Task: estimate the DFT (LDA) result for a neutral Li vacancy (next to 1 Cd, 6 Li and 7 Mg) in Li4Mg3Cd (R-3m) (32-atom cell, from the pure elements).
Answer: E_f 0.9 eV